With r2SCAN meta-GGA, we obtain for the (01-12) surface plane of rhombohedral Zr3O (space group R-3c, #167) a surface energy σ of 2.0 J/m^2.
Calculations on the (211) surface plane of cubic Al3Zn (space group Pm-3m, #221) with r2SCAN meta-GGA yield a surface energy σ of 1.0 J/m^2.
Calculations on the (10-10) surface of Pt3B (space group P6/mmm) with r2SCAN meta-GGA yield a surface energy σ of 1.3 J/m^2.
With HSE06 hybrid DFT, we obtain for tetragonal ThPbN (space group P4/nmm, #129) a ρ_calc of 10.58 g/cm3 and an E_hull (compound itself excluded from the hull) of -47 meV per atom.